First-principles data

r²SCAN+rVV10 on r²SCAN geometries gives the recoil ejection of H from the surface of Si(100)-(2×1), with one NH2 and one H on each dimer, and every NH2 on the same side of the row (outermost H coordinated to 1 N of the surface, kicked straight out along the normal, lateral cell area 1.18 nm², 0 K) (remark: the same calculation in r2SCAN missed its lab check on differences between elements' cohesive energies) a single-point removal energy of neutral H with no geometry optimization of 4.67 eV.